Computed values

crystal & system & functional & remark & Hf 4f7/2 binding energy shift relative to the substrate peak [eV] & initial-state contribution to the Hf 4f7/2 core-level shift relative to the substrate peak [eV] & final-state relaxation term in BE(Hf 4f7/2) − BE(substrate Hf 4f7/2) [eV] \\
\hline
non-crystalline HfO$_2$ carrying 6.7 OH per nm² of surface & surface Hf atom (bonded to 7 O, and to O of the adsorbate; 3.3 Å below the adsorbate-free surface's top heavy atom) beside reacted MeSO3H (split into CH3O3S (on Hf) and H (on O)), coverage 0.84 per nm² & r2SCAN ΔSCF on r2SCAN+rVV10 geometries & its lab check passed, but had no case like this; one small patch, and a learned potential made the glass; other products may be lower; less sure for a transition metal in a compound & 0.41 & 0.36 & 0.05 \\